Calculated properties

Formula; Symmetry; Case; Theory; Remark; Surface energy σ [J/m²]
CuGa4Pt; P4/mmm; (101) slab, 10.1 Å thick; HSE06; doubtful: it includes the strain energy of another functional's geometry; 1.0